Computed values

When HgSnS in Cmcm is calculated with HSE06 + spin-orbit coupling, the undoped Seebeck coefficient (a, 300 K) is -39 μV/K, the undoped Seebeck coefficient (a, 600 K) is -60 μV/K, the undoped Seebeck coefficient (a, 900 K) is -76 μV/K, the undoped Seebeck coefficient (b, 300 K) is -66 μV/K, the undoped Seebeck coefficient (b, 600 K) is -98 μV/K and the undoped Seebeck coefficient (b, 900 K) is -117 μV/K. When Sb$_{16}$Se$_{21}$S$_3$ in P$\bar{1}$ is calculated with r2SCAN + spin-orbit coupling (remark: The undoped crystal's own electrons and holes change the coefficient by 10 μV/K or more up to 10¹⁸ per cm³ at 900 K, and the second set's often at heavier doping and lower temperature too. Those values hang on the gap, and on giving electrons and holes the same relaxation time. r2SCAN usually makes a gap too narrow), the undoped Seebeck coefficient (600 K) is -542 μV/K and the undoped Seebeck coefficient (900 K) is -412 μV/K. We ran HSE06 + spin-orbit coupling on CaSn4Se5 in Immm and found that its undoped Seebeck coefficient (300 K) is 105 μV/K, its undoped Seebeck coefficient (600 K) is 64 μV/K and its undoped Seebeck coefficient (900 K) is 51 μV/K. When In$_2$SeS in P3m1 is calculated with r2SCAN + spin-orbit coupling (remark: The undoped crystal's own electrons and holes change the coefficient by 10 μV/K or more up to 10¹⁸ per cm³ at 900 K, and the second set's often at heavier doping and lower temperature too. Those values hang on the gap, and on giving electrons and holes the same relaxation time. r2SCAN usually makes a gap too narrow. HSE06 gives these bands a gap of 1.04 eV), the undoped Seebeck coefficient (a, 600 K) is -402 μV/K, the undoped Seebeck coefficient (a, 900 K) is -296 μV/K, the undoped Seebeck coefficient (c, 600 K) is -231 μV/K and the undoped Seebeck coefficient (c, 900 K) is -168 μV/K.